Computed values

amorphous Si3N4 with 4.3 NH2 and 4.3 NH per nm² versus amorphous SiO2 with 4.1 OH per nm², initial uptake of MoO2Br2 with no inhibitor, precursor at 10 Pa / transition-state theory on optB88-vdW//r2SCAN+rVV10 (no better than guessing on published processes) (remark: r2SCAN+rVV10 missed its lab check on sticking probabilities; first steps on ideal surfaces, not a film's selectivity; one patch of a glass that a learned potential made; the limits are for a further step that takes 1 s or no time; the slab has a lower form; this approach missed its lab check on selectivity) / lower bound of log10 of the Si₃N₄-to-SiO₂ uptake-rate ratio at 250 °C 2.3 / lower bound of log10 of the Si₃N₄-to-SiO₂ uptake-rate ratio at 400 °C 2.9 / lower bound of log10 of the Si₃N₄-to-SiO₂ uptake-rate ratio at 550 °C 3.1 / upper bound on log10(r_Si₃N₄/r_SiO₂) at 250 °C 5.1 / upper bound on log10(r_Si₃N₄/r_SiO₂) at 400 °C 5.1 / upper bound on log10(r_Si₃N₄/r_SiO₂) at 550 °C 5.0